Calculated properties

Ni2 Pt4 Ta1 V1 [C222, no. 21]
functional: N12
remark: doubtful: it includes the strain energy of another functional's geometry
mixing enthalpy with respect to I-4m2 TaPt2Ni and I-4m2 VPt2Ni: 5.602 meV/atom